DFT results

crystal, space group, functional, result
orthorhombic RhS3Y4, "Cmmm, orthorhombic", r2SCAN, Bader volume averaged over Y sites 15.3 Å3; Bader volume averaged over Rh sites 31.4 Å3; Bader volume averaged over S sites 27.8 Å3
triclinic FrP15, "P-1, triclinic", r2SCAN+rVV10, Bader volume averaged over Fr sites 43.9 Å3; Bader volume averaged over P sites 23.3 Å3